Q: What does r²SCAN give for Cs2CuU3O12 [R-3m]?
A: The net magnetic moment is 0.09 μB/atom.

Task: estimate the r²SCAN result for Cu2MgInS4 [I-42m].
Answer: net magnetic moment 0.06 μB/atom

Task: estimate the r²SCAN result for CoGaAl2 [Cmcm].
Answer: net magnetic moment 0.00 μB/atom

Q: What does r²SCAN give for Ti8CoAg3 [P4/mmm]?
A: The net magnetic moment is 0.05 μB/atom.